Computed values

We ran optB88-vdW//rev-vdW-DF2 on IrCp(CO)2 adsorbed on Ir(111) precovered with 1.2 (Cp) per nm² (lateral cell area: 1.61 nm²) (remark: the same calculation in rev-vdW-DF2 missed its lab check on clean surfaces; an adsorbate's ring lies on the surface, and has nearly left its metal) and found that its adsorbate binding energy (negative = attractive) is -3.29 eV and its change in adsorption energy relative to the clean surface (positive = weaker binding) is 0.16 eV.
We ran r²SCAN+rVV10//rev-vdW-DF2 on CH$_{3}$OH on Ru(0001) with 9.8 preadsorbed O atoms per nm² (lateral cell area: 1.02 nm²) (remark: the same calculation in rev-vdW-DF2 missed its lab check on clean surfaces) and found that its adsorbate binding energy (negative = attractive) is -1.43 eV and its change in adsorption energy relative to the clean surface (positive = weaker binding) is -0.52 eV.
When Rh(acac)(cod) adsorbed on Rh(211) (acac: acetylacetonate, cod: 1,5-cyclooctadiene) is calculated with rev-vdW-DF2 (remark: this method missed its lab check), the adsorbate binding energy (negative = attractive) is -3.51 eV.